Simulation summary

MgScPt6 (#123) | WC | density of states within about 0.4 eV of the Fermi level: 0.718 states/eV per atom
MgYSc4Se8 (#160), chlorine replacing selenium (ClSe) (next to 1 Mg and 3 Sc), on 1 of 16 sublattice sites | r²SCAN+SOC | density of states within about 0.4 eV of the Fermi level: 0.557 states/eV per atom
Y5Ge2O12 (#12), titanium replacing yttrium (TiY) (site 2 of 3), on 1 of 10 sublattice sites | DFT (PBEsol) | density of states within about 0.4 eV of the Fermi level: 0.539 states/eV per atom | spin polarisation near the Fermi level: -7.50 % | net spin moment of the cell: 0.661 μB | largest spin moment on one atom: 0.059 μB
Ca2Zn3Ga4Al (P-4m2) | DFT (PBEsol) (remark: doubtful) | density of states within about 0.4 eV of the Fermi level: 0.286 states/eV per atom
Sc5Te2 (#63), neutral interstitial tellurium (Te_i), simulation box of 28 atoms | DFT (PBEsol) | density of states within about 0.4 eV of the Fermi level: 0.942 states/eV per atom
SrCa2ZnN (#123), neutral interstitial nitrogen (N_i), simulation box of 30 atoms | DFT (PBEsol) | density of states within about 0.4 eV of the Fermi level: 0.628 states/eV per atom
TiRuNiAl (#47), iridium replacing ruthenium (IrRu), on 1 of 8 sublattice sites | r2SCAN meta-GGA | density of states within about 0.4 eV of the Fermi level: 0.669 states/eV per atom
HfTi2N3 (#129), neutral nitrogen vacancy (VN) (next to 1 Hf and 5 Ti), simulation box of 48 atoms | HSE06 hybrid DFT | density of states within about 0.4 eV of the Fermi level: 0.325 states/eV per atom